Simulation summary

When electrons in CaGaAlSe4 [P4/nbm] is calculated with HSE06 + spin-orbit coupling, the Seebeck coefficient S at T = 600 K and doping concentration 1e+18 cm⁻³ is -577 μV/K, the Seebeck coefficient S at T = 600 K and doping concentration 1e+19 cm⁻³ is -381 μV/K, the Seebeck coefficient S at T = 600 K and doping concentration 1e+20 cm⁻³ is -204 μV/K and the Seebeck coefficient S at T = 600 K and doping concentration 1e+21 cm⁻³ is -87 μV/K.
When mobile electrons in AgCuIn2Te4 [I-4, tetragonal] is calculated with HSE06 + spin-orbit coupling, the Seebeck coefficient S at T = 300 K and doping concentration 1e+18 cm⁻³ is -179 μV/K, the Seebeck coefficient S at T = 300 K and doping concentration 1e+19 cm⁻³ is -59 μV/K and the Seebeck coefficient S at T = 300 K and doping concentration 1e+20 cm⁻³ is -42 μV/K.
We ran HSE06 + spin-orbit coupling on mobile electrons in AgInMgSe3 [Cm, monoclinic] and found that its Seebeck coefficient S at T = 600 K and doping concentration 1e+18 cm⁻³ is -345 μV/K, its Seebeck coefficient S at T = 600 K and doping concentration 1e+19 cm⁻³ is -163 μV/K and its Seebeck coefficient S at T = 600 K and doping concentration 1e+20 cm⁻³ is -51 μV/K.
When Ba2InSe5Tm [Cmc21, orthorhombic] is calculated with r²SCAN+rVV10 and r²SCAN (remark: signs depend on the cell's orientation), the piezoelectric coefficient e15 is 0.04 C/m2, the piezoelectric coefficient e24 is 0.12 C/m2, the piezoelectric coefficient e31 is 0.01 C/m2, the piezoelectric coefficient e32 is 0.26 C/m2 and the piezoelectric coefficient e33 is 0.09 C/m2.
We ran DFT (r2SCAN) on copper zinc silicon sulfide [Pmn21, orthorhombic] and found that its upper bound on the polarization switching barrier is 264 meV/atom, its polar double-well depth (upper bound) is 264 meV/atom, its intrinsic coercive field Ec (upper bound) is 57.8 MV/cm and its energy of the nonpolar reference structure relative to the polar phase is 264 meV/atom.
When p-type carriers in AsSe2 [C2/m, monoclinic] is calculated with HSE06 + spin-orbit coupling, the Seebeck coefficient S at T = 600 K and doping concentration 1e+18 cm⁻³ is 663 μV/K, the Seebeck coefficient S at T = 600 K and doping concentration 1e+19 cm⁻³ is 465 μV/K, the Seebeck coefficient S at T = 600 K and doping concentration 1e+20 cm⁻³ is 270 μV/K and the Seebeck coefficient S at T = 600 K and doping concentration 1e+21 cm⁻³ is 100 μV/K.
We ran DFT (r2SCAN) on Ca2LaNbO6 [R3, rhombohedral] and found that its rms displacement of O along c at 298 K is 0.099 Å and its r.m.s. amplitude of thermal vibration of O transverse to the c-axis at T = 298 K is 0.093 Å.
We ran DFT (PBEsol) on Fe4GaIr2Si [P-4m2, tetragonal] and found that its current-weighted electron mean free path at 300 K is 17 nm and its transport spin polarization P (majority minus minority) is 81 %.